Computed values

When Ir substituting for Pt in L12 MnPt3 (Pm-3m) (16.7% Ir) is calculated with HSEsol, the density of electronic states g(E) within roughly 0.4 eV on either side of the Fermi level is 0.514 states/eV per atom, the spin polarization near the Fermi level is 18.09 %, the total magnetic moment per cell is 9.053 μ_B and the max. atomic spin moment ms is 4.245 μ_B.
We ran HSE on tetragonal BaMn₂As₂O (P4/mmm) and found that its density of electronic states g(E) within roughly 0.4 eV on either side of the Fermi level is 0.288 states/eV per atom and its max. atomic spin moment ms is 3.824 μ_B.